Simulation summary

A neutral Pt-on-Ni antisite (site 2 of 2) in PtNi6Ge (P-6m2) (24-atom cell) was studied in GGA-PBEsol, where its mean radial shift ⟨Δr⟩ of the defect's first neighbours (negative if inward) equals 0.049 Å and its max. displacement of host atoms equals 0.079 Å.